According to detailed balance with unit sticking on optB88-vdW//rev-vdW-DF2, Ru(acac)2(CO)2 adsorbed on Ru(10-15) (acac: acetylacetonate) (remark: the same calculation in rev-vdW-DF2 missed its lab check on binding energies; some starts fell apart, so it may be short-lived) has a log10 of the desorption rate constant in s⁻¹ (200 °C) of -14.9, a log10 of the desorption rate constant in s⁻¹ (300 °C) of -8.6 and a log10 of the desorption rate constant in s⁻¹ (400 °C) of -4.2.

According to detailed balance with unit sticking on RPBE//rev-vdW-DF2, AlHI2 adsorbate on the aluminum-terminated (001) face of θ-CuAl2 (remark: the same calculation in rev-vdW-DF2 missed its lab check on binding energies) has a log10 of the desorption rate constant in s⁻¹ (200 °C) of 4.8, a log10 of the desorption rate constant in s⁻¹ (300 °C) of 6.9 and a log10 of the desorption rate constant in s⁻¹ (400 °C) of 8.4.

At the detailed balance with unit sticking on optB88-vdW//rev-vdW-DF2 level, cyclo[CH2CH2CH2CH2CH2] adsorbate on the Ni-terminated δ-Ni2Si(100) facet (axes b < a < c) (remark: the same calculation in rev-vdW-DF2 missed its lab check on binding energies) shows a log10 of the desorption rate constant in s⁻¹ (200 °C) of 8.1, a log10 of the desorption rate constant in s⁻¹ (300 °C) of 9.5 and a log10 of the desorption rate constant in s⁻¹ (400 °C) of 10.4.

At the detailed balance with unit sticking on optB88-vdW//rev-vdW-DF2 level, Al(CH2CHCH2)I2* on Al/Co-terminated CoAl(110) (remark: the same calculation in rev-vdW-DF2 missed its lab check on binding energies; an adsorbate has partly split; close to its periodic image, so may depend on the cell's size; some starts fell apart, so it may be short-lived) shows a log10 of the desorption rate constant in s⁻¹ (200 °C) of -15.1, a log10 of the desorption rate constant in s⁻¹ (300 °C) of -9.0 and a log10 of the desorption rate constant in s⁻¹ (400 °C) of -4.8.

At the detailed balance with unit sticking on rev-vdW-DF2 level, Ir(CH2CHCH2)3* on Al/Ir-terminated IrAl(110) (remark: this method missed its lab check on binding energies) shows a log10 of the desorption rate constant in s⁻¹ (200 °C) of 10.8, a log10 of the desorption rate constant in s⁻¹ (300 °C) of 12.1 and a log10 of the desorption rate constant in s⁻¹ (400 °C) of 12.9.

At the detailed balance with unit sticking on optB88-vdW//rev-vdW-DF2 level, CH3CH2CH3 on Si-terminated h-MoSi2(10-11) (remark: the same calculation in rev-vdW-DF2 missed its lab check on binding energies) shows a log10 of the desorption rate constant in s⁻¹ (200 °C) of 11.1, a log10 of the desorption rate constant in s⁻¹ (300 °C) of 11.7 and a log10 of the desorption rate constant in s⁻¹ (400 °C) of 12.0.

At the detailed balance with unit sticking on optB88-vdW//rev-vdW-DF2 level, SiH3I* on Co/Si-terminated CoSi(100) (remark: the same calculation in rev-vdW-DF2 missed its lab check on binding energies; some starts fell apart, so it may be short-lived) shows a log10 of the desorption rate constant in s⁻¹ (200 °C) of -3.5, a log10 of the desorption rate constant in s⁻¹ (300 °C) of 0.0 and a log10 of the desorption rate constant in s⁻¹ (400 °C) of 2.4.

At the detailed balance with unit sticking on rev-vdW-DF2 level, Ni(111) with adsorbed CH3Cl (remark: this method missed its lab check on binding energies) shows a log10 of the desorption rate constant in s⁻¹ (200 °C) of 10.4, a log10 of the desorption rate constant in s⁻¹ (300 °C) of 11.1 and a log10 of the desorption rate constant in s⁻¹ (400 °C) of 11.6.

According to detailed balance with unit sticking on r2SCAN+rVV10//rev-vdW-DF2, Ni(dmap)2 adsorbed on Al/Ni-terminated NiAl(110) (dmap: 1-dimethylamino-2-propoxide) (remark: the same calculation in rev-vdW-DF2 missed its lab check on binding energies) has a log10 of the desorption rate constant in s⁻¹ (200 °C) of -8.2, a log10 of the desorption rate constant in s⁻¹ (300 °C) of -3.8 and a log10 of the desorption rate constant in s⁻¹ (400 °C) of -0.7.

According to detailed balance with unit sticking on r2SCAN+rVV10//rev-vdW-DF2, Mo(321) with adsorbed HN(CH3)2 (remark: the same calculation in rev-vdW-DF2 missed its lab check on binding energies) has a log10 of the desorption rate constant in s⁻¹ (200 °C) of 0.6, a log10 of the desorption rate constant in s⁻¹ (300 °C) of 3.3 and a log10 of the desorption rate constant in s⁻¹ (400 °C) of 5.2.

At the detailed balance with unit sticking on optB88-vdW//rev-vdW-DF2 level, Al(N(CH3)2)2(C5H5) adsorbed on the mixed Al–Sc termination of Al3Sc(111) (remark: the same calculation in rev-vdW-DF2 missed its lab check on binding energies) shows a log10 of the desorption rate constant in s⁻¹ (200 °C) of -2.9, a log10 of the desorption rate constant in s⁻¹ (300 °C) of 1.2 and a log10 of the desorption rate constant in s⁻¹ (400 °C) of 4.0.

According to detailed balance with unit sticking on optB88-vdW//rev-vdW-DF2, SiClI3 adsorbed on Si-terminated PtSi(011) (axes b < a < c) (remark: the same calculation in rev-vdW-DF2 missed its lab check on binding energies; a pose with a barely broken bond is lower; some starts fell apart, so it may be short-lived) has a log10 of the desorption rate constant in s⁻¹ (200 °C) of 9.0, a log10 of the desorption rate constant in s⁻¹ (300 °C) of 10.4 and a log10 of the desorption rate constant in s⁻¹ (400 °C) of 11.3.

At the detailed balance with unit sticking on rev-vdW-DF2 level, AlCl2F adsorbed on the (110) facet of Al3Ti with Al as the terminating layer (remark: this method missed its lab check on binding energies) shows a log10 of the desorption rate constant in s⁻¹ (200 °C) of -5.0, a log10 of the desorption rate constant in s⁻¹ (300 °C) of -1.2 and a log10 of the desorption rate constant in s⁻¹ (400 °C) of 1.5.

According to detailed balance with unit sticking on optB88-vdW//rev-vdW-DF2, cyclo[CH2CH2CH2CH2CH2] on the (111) face of C54 TiSi2, Si-terminated (remark: the same calculation in rev-vdW-DF2 missed its lab check on binding energies) has a log10 of the desorption rate constant in s⁻¹ (200 °C) of 10.9, a log10 of the desorption rate constant in s⁻¹ (300 °C) of 11.6 and a log10 of the desorption rate constant in s⁻¹ (400 °C) of 12.1.

At the detailed balance with unit sticking on rev-vdW-DF2 level, TaBr4 adsorbed on the (110) facet of Al3Ta with Al as the terminating layer (remark: this method missed its lab check on binding energies) shows a log10 of the desorption rate constant in s⁻¹ (200 °C) of -17.1, a log10 of the desorption rate constant in s⁻¹ (300 °C) of -10.9 and a log10 of the desorption rate constant in s⁻¹ (400 °C) of -6.6.

At the detailed balance with unit sticking on r2SCAN+rVV10//rev-vdW-DF2 level, SiF3N(CH3)2 adsorbed on Si-terminated tetragonal WSi2(112) (remark: the same calculation in rev-vdW-DF2 missed its lab check on binding energies) shows a log10 of the desorption rate constant in s⁻¹ (200 °C) of 8.1, a log10 of the desorption rate constant in s⁻¹ (300 °C) of 9.8 and a log10 of the desorption rate constant in s⁻¹ (400 °C) of 10.9.

At the detailed balance with unit sticking on r2SCAN+rVV10//rev-vdW-DF2 level, CH3 adsorbed on Ir(111) (remark: the same calculation in rev-vdW-DF2 missed its lab check on binding energies) shows a log10 of the desorption rate constant in s⁻¹ (200 °C) of -6.0, a log10 of the desorption rate constant in s⁻¹ (300 °C) of -2.2 and a log10 of the desorption rate constant in s⁻¹ (400 °C) of 0.4.

At the detailed balance with unit sticking on rev-vdW-DF2 level, Co(0001) with adsorbed CH3NH2 (remark: this method missed its lab check on binding energies) shows a log10 of the desorption rate constant in s⁻¹ (200 °C) of 6.1, a log10 of the desorption rate constant in s⁻¹ (300 °C) of 7.9 and a log10 of the desorption rate constant in s⁻¹ (400 °C) of 9.1.

At the detailed balance with unit sticking on optB88-vdW//rev-vdW-DF2 level, TiI4 adsorbed on Si/Ti-terminated Ti5Si3(0001) (remark: the same calculation in rev-vdW-DF2 missed its lab check on binding energies; its magnetic state may differ from rev-vdW-DF2's; the program warned about an electronic state; some starts fell apart, so it may be short-lived) shows a log10 of the desorption rate constant in s⁻¹ (200 °C) of -19.3, a log10 of the desorption rate constant in s⁻¹ (300 °C) of -13.0 and a log10 of the desorption rate constant in s⁻¹ (400 °C) of -8.5.

According to detailed balance with unit sticking on optB88-vdW//rev-vdW-DF2, SiCl2* on Co/Si-terminated CoSi2(110) (remark: the same calculation in rev-vdW-DF2 missed its lab check on binding energies) has a log10 of the desorption rate constant in s⁻¹ (200 °C) of -5.2, a log10 of the desorption rate constant in s⁻¹ (300 °C) of -1.4 and a log10 of the desorption rate constant in s⁻¹ (400 °C) of 1.2.

According to detailed balance with unit sticking on r2SCAN+rVV10//rev-vdW-DF2, CH2NH adsorbed on N/Ti-terminated TiN(100) (remark: the same calculation in rev-vdW-DF2 missed its lab check on binding energies) has a log10 of the desorption rate constant in s⁻¹ (200 °C) of 5.0, a log10 of the desorption rate constant in s⁻¹ (300 °C) of 6.9 and a log10 of the desorption rate constant in s⁻¹ (400 °C) of 8.2.

According to detailed balance with unit sticking on rev-vdW-DF2, SiO adsorbed on Al/Rh-terminated RhAl(110) (remark: this method missed its lab check on binding energies) has a log10 of the desorption rate constant in s⁻¹ (200 °C) of -12.3, a log10 of the desorption rate constant in s⁻¹ (300 °C) of -7.2 and a log10 of the desorption rate constant in s⁻¹ (400 °C) of -3.7.

According to detailed balance with unit sticking on rev-vdW-DF2, HCl adsorbed on Ru/Si-terminated CsCl-type RuSi(110) (remark: this method missed its lab check on binding energies) has a log10 of the desorption rate constant in s⁻¹ (200 °C) of 11.9, a log10 of the desorption rate constant in s⁻¹ (300 °C) of 12.2 and a log10 of the desorption rate constant in s⁻¹ (400 °C) of 12.4.

At the detailed balance with unit sticking on RPBE//rev-vdW-DF2 level, AlClI2 on Al-terminated γ-TiAl(110) (remark: the same calculation in rev-vdW-DF2 missed its lab check on binding energies) shows a log10 of the desorption rate constant in s⁻¹ (200 °C) of 4.4, a log10 of the desorption rate constant in s⁻¹ (300 °C) of 6.6 and a log10 of the desorption rate constant in s⁻¹ (400 °C) of 8.1.